We ran B2GP-PLYP-D3(BJ)//ωB97X-D3(BJ) on gaseous TeMe(NHtBu) (name: (tert-butylamido)(methyl)tellurium) (remark: not checked against measurements) and found that its vertical ionization potential is 7.66 eV, its EA_ad is 0.02 eV and its vertical detachment energy (VDE) of the anion is 1.46 eV.
We ran ωB97M-V//ωB97X-D3(BJ) on gaseous Co(CO)(NO)(PMe3) (name: carbonyl(nitrosyl)(trimethylphosphine)cobalt) (remark: not checked against measurements; spin-contaminated) and found that its vertical ionization potential is 6.75 eV, its ionization energy (adiabatic) is 6.32 eV, its vertical electron affinity is 0.33 eV, its EA_ad is 0.71 eV and its vertical detachment energy (VDE) of the anion is 1.10 eV.
When gaseous MoO2(NH2)(iPr-amd) (name: amido(N,N'-diisopropylacetamidinato)dioxomolybdenum) is calculated with ωB97M-V//ωB97X-D3(BJ) (remark: not checked against measurements), the vertical ionization potential is 7.97 eV, the ionization energy (adiabatic) is 7.67 eV, the vertical electron affinity is 0.06 eV, the EA_ad is 1.10 eV and the vertical detachment energy (VDE) of the anion is 2.08 eV.
When gaseous Fe(CO)3(OH2) (name: aquatricarbonyliron) is calculated with CCSD(T)//ωB97X-D3(BJ) (remark: not checked against measurements; spin-contaminated), the vertical ionization potential is 7.25 eV and the vertical electron affinity is 0.46 eV.
We ran CCSD(T)//ωB97X-D3(BJ) on gaseous InBr3(NCMe) (name: (acetonitrile)tribromoindium) (remark: not checked against measurements) and found that its vertical ionization potential is 9.99 eV, its ionization energy (adiabatic) is 9.26 eV, its vertical electron affinity is 0.29 eV, its adiabatic electron affinity for forming the anion as weakly bound fragments is 2.03 eV and its E(neutral) − E(anion) at the optimised anion geometry (weakly bound fragments) is 3.79 eV.
When gaseous ZrCl3(hmds) (name: (bis(trimethylsilyl)amido)trichlorozirconium) is calculated with PBE0-D3(BJ)//ωB97X-D3(BJ) (remark: not checked against measurements), the vertical ionization potential is 9.05 eV, the ionization energy (adiabatic) is 8.54 eV, the vertical electron affinity is 0.58 eV, the EA_ad is 1.28 eV and the vertical detachment energy (VDE) of the anion is 1.91 eV.
We ran PBE0-D3(BJ)//ωB97X-D3(BJ) on gaseous Cr(C2H4)(CO)5 (name: pentacarbonyl(ethylene)chromium) (remark: not checked against measurements; the double hybrid and the other functionals disagree) and found that its vertical ionization potential is 7.89 eV and its ionization energy (adiabatic) is 7.64 eV.
When gaseous ScEt3 (name: triethylscandium) is calculated with PBE0-D3(BJ)//ωB97X-D3(BJ) (remark: not checked against measurements), the vertical ionization potential is 7.58 eV, the ionization energy (adiabatic) is 6.98 eV, the adiabatic EA with rearrangement of the anion is 0.42 eV and the VDE of the anion after isomerisation is 0.78 eV.
We ran PBE0-D3(BJ)//ωB97X-D3(BJ) on gaseous AlCl2(hmds) (name: (bis(trimethylsilyl)amido)dichloroaluminium) and found that its vertical ionization potential is 8.75 eV.